Simulation summary

- O-substituted two-Si-backed N dangling bond in the interface region of Si₃N₄ on polar Al₀.₂₅Ga₀.₇₅N surfaces, 1.8 Å into the amorphous Si3N4 from interface 2, the N face, (000-1), of Al0.25Ga0.75N against Si3N4: HISS (remark: one site in one model; the defect moves or rebonds away from this site; the same calculation in HSE06 missed its lab check) Fermi level position above the Al₀.₂₅Ga₀.₇₅N VBM where the stable charge state changes between 0 and -2 4.21 eV
- gallium vacancy near the interface of SiO₂ with the two polar faces of Al₀.₂₅Ga₀.₇₅N, 5.8 Å into the Al0.25Ga0.75N from interface 1, the metal face, (0001), of Al0.25Ga0.75N against SiO2, at a site bonded to 4 N: DFT-r2SCAN (remark: one site in one model; a metastable level in HSE06; the defect moves or rebonds away from this site; not converged with the cell's size; a broken-symmetry spin state; the same calculation in HSE06 missed its lab check) Fermi level position above the Al₀.₂₅Ga₀.₇₅N VBM where the stable charge state changes between +2 and +1 0.41 eV